Calculated properties

Compound	Symmetry	Method	Average distance from the Ag site to its 10 nearest neighbors [Å]
Ag$_2$PdHg$_2$Cl$_8$	C2/m	r2SCAN+rVV10	3.011